Computed values

At the DFT (LDA) level, V(F)× (3-fold site) in tetragonal F₇K₃Si (P4/mbm) (44-atom cell, chemical potentials of the pure elements) (remark: doubtful: it includes the strain energy of another functional's geometry) shows a defect formation energy of 6.7 eV.
According to rMS-RPBEl, monoclinic intermetallic Pd₅AuAl₆ (P2/m) has an average DOS within approximately ±0.4 eV of the Fermi level of 0.269 states/eV per atom.
According to DFT-r2SCAN, V(Mn)× in tetragonal YCuMnGe₂ (yttrium copper manganese germanide) (I4̄m2) (25-atom cell, chemical potentials of the pure elements) has a defect formation energy of 0.8 eV.
At the DFT-HSE06 level, Zr6NO (R-3) shows an average DOS within approximately ±0.4 eV of the Fermi level of 0.453 states/eV per atom.
At the r2SCAN+D3(BJ) level, C(N) (site 3 of 6) in monoclinic Al₂In₂N₃Sb (Pm) (1/12 substitution) (remark: doubtful: it includes the strain energy of another functional's geometry) shows a ΔE_sub of 1.8 eV.
At the DFT-HSE06 level, monoclinic ordered GaP₀.₆₂₅Sb₀.₃₇₅ (Pm) shows a calculated largest Eg near the Fermi energy of 0.561 eV and a calculated energy gap between occupied and unoccupied states of 0.561 eV.
At the BEEF-vdW level, trigonal MgPb₃Sn₂Se₆ (magnesium lead tin selenide) (P3m1) shows an elastic constant C13 of 33.80 GPa, an elastic constant C33 of 73.62 GPa, an elastic constant C44 of 35.04 GPa and a Poisson's ratio (Hill) of 0.270.
According to r2SCAN+D3(BJ)-ATM, tetragonal intermetallic Sc₅Cu₄Al (P4/mmm) has a mean atomic volume of 17 Å^3/atom.